Computed values

tetragonal K₅AuO₂Te (P4/mmm); OFR2; electron effective mass m*: 0.94 mₑ
scheelite-type CaMoO4 (I41/a); TASK; electron effective mass m*: 3.19 mₑ
tetragonal Ba₂Ca₂SbBiS (I4mm); mBEEF; electron effective mass m*: 0.25 mₑ
BaY2O4 (Fd-3m); AK13; electron effective mass m*: 0.91 mₑ
rhombohedral B₄PAs₂Sb (R3m); DFT-r2SCAN; electron effective mass m*: 0.30 mₑ
rhombohedral InAlSe₃ (R3m), 2D sheet, 1 layer; r2SCAN+D3(BJ); electron effective mass m*: 0.19 mₑ
Yb6O6Se2S (P-31m); DFT-r2SCAN; electron effective mass m*: 0.53 mₑ
CaPb2Te3 (Immm); r2SCAN+rVV10; electron effective mass m*: 0.17 mₑ
rhombohedral CuAlF₆ (R3̄); DFT-PBEsol (remark: doubtful); electron effective mass m*: 4.97 mₑ
Sr6TiO8 (Fm-3m); DFT-HSE06 (remark: doubtful: two programs disagree under PBEsol); electron effective mass m*: 0.57 mₑ
orthorhombic SnTeS₄ (Pmn2₁), 2D sheet, 1 layer; r2SCAN+D3(BJ) (remark: doubtful); electron effective mass m*: 0.44 mₑ
monoclinic distrontium diphosphate (Sr₂P₂O₇) (C2/m); N12; electron effective mass m*: 0.52 mₑ